First-principles data

With r²SCAN+rVV10, we obtain for dimethylbis(methylcyclopentadienyl)hafnium adsorbed on a full inhibitor layer of acetic acid (bound by AcOH + OH* → C2H3O2* + H2O; 3.4 per nm²), less one molecule per cell, on amorphous SiO2 with 4.1 OH per 100 Å² of surface (lateral cell area: 1.45 nm²) (remark: one patch of a glass that a learned potential made; the slab has a lower form) a nearest-neighbour distance from the molecule's H to inhibitor O of 2.35 Å, a height of the precursor Hf atom above the topmost heavy atom of the undisturbed layer of 1.3 Å and a Bader charge of the adsorbate of 0.02 e.